VCr2Ga (Ama2), at 600 K / DFT-r2SCAN / wavenumber below which vibrational modes carry 50% of the heat current 121 1/cm / wavenumber below which vibrational modes carry 90% of the heat current 203 1/cm
LiAg3Ru2O6 (C2/m), at 300 K / DFT-r2SCAN / cubic force at classical thermal amplitudes (% of harmonic) 18 / four-phonon scattering as a percentage of all scattering of heat-carrying phonons 16 / percentage of lattice thermal conductivity from wave-like tunnelling 3